| Formula | System | Theory | Remark | Energy referenced to the AcBbA BcCaB stacking sequence [meV per unit cell] |
|---|---|---|---|---|
| bilayer of α-In2Se3 (fourfold side down) on α-In2Se3 (fourfold side up) midway between AcBbA BcCaB and AcBbA CaAbC stacking | at +4% biaxial strain, sites lettered from the bottom, anions in capitals | HSE06-D3(BJ) on r2SCAN+rVV10 geometries | not checked against measurements; sensitive to the layer spacing, which this method didn't relax | 39.54 |